Task: estimate the r2SCAN meta-GGA result for Zn_{Ga} in GaAl3N2P2 (P3m1, trigonal) (1 in 4).
Answer: substitutional energy 0.27 eV

Task: estimate the r²SCAN+D3(BJ) result for Lu substituting for Hf (site 1 of 2) in Hf2Ti2S5Se3 (P3m1) (1 in 8).
Answer: substitutional energy 0.31 eV

Task: estimate the r²SCAN+rVV10 result for Ga_{Be} (next to 10 Be, 1 Ni and 3 Zn) in Be6NiZn (R-3m, rhombohedral) (1 in 24) (remark: doubtful).
Answer: substitutional energy 0.83 eV

Q: What does PET-OMat-S (machine-learned potential) give for Cs substituting for K in KH3O2 (P21/c) (1 in 8)?
A: The substitutional energy is 0.26 eV.

Q: What does r2SCAN meta-GGA give for Mn substituting for Co in CoSi (P21/c) (1 in 16)?
A: The substitutional energy is 0.74 eV.

Q: What does r²SCAN+rVV10 give for Cd_{Au} in RhNiAuIn (F-43m, cubic) (1 in 8)?
A: The substitutional energy is -0.37 eV.

Q: What does HSE06 hybrid DFT give for Ga_{Al} in VAl12 (Im-3, cubic) (1 in 24)?
A: The substitutional energy is 0.03 eV.

Q: What does HSE06 hybrid DFT give for Ge_{P} (site 3 of 6) in In5Al2NP6 (P1, triclinic) (1 in 12)?
A: The substitutional energy is 2.41 eV.

Q: What does DFT (PBEsol) give for P substituting for O in BaIn2O4 (I41/amd) (1 in 16)?
A: The substitutional energy is 4.72 eV.

Q: What does N12 give for Sb substituting for Te in Na5CuO2Te (P4/mmm) (1 in 4) (remark: doubtful: it includes the strain energy of another functional's geometry)?
A: The substitutional energy is 2.33 eV.

Task: estimate the r²SCAN+SOC result for S_{P} (site 2 of 2) in In6NP4As (R3, rhombohedral) (1 in 8) (remark: doubtful: it includes the strain energy of another functional's geometry).
Answer: substitutional energy -0.22 eV

Q: What does HSE06 hybrid DFT give for Ca_{In} in D019 Ni3In (1 in 6) (remark: doubtful: it includes the strain energy of another functional's geometry)?
A: The substitutional energy is 0.88 eV.

Task: estimate the r²SCAN+rVV10 result for Au_{Ti} in Ti2AlC MAX phase (1 in 16).
Answer: substitutional energy 3.48 eV

Q: What does WC give for Pt_{Au} (site 1 of 3) in La2Au4Al3Si (P-4m2, tetragonal) (1 in 16) (remark: doubtful: it includes the strain energy of another functional's geometry)?
A: The substitutional energy is -0.64 eV.

Q: What does MACE-MPA-0 (machine-learned potential) give for Fe_{Cu} in SrCu4Sn (F-43m, cubic) (1 in 16)?
A: The substitutional energy is 0.94 eV.

Task: estimate the PET-MAD-S 1.6 (machine-learned potential) result for Bi_{In} in bct indium (1 in 32).
Answer: substitutional energy 0.19 eV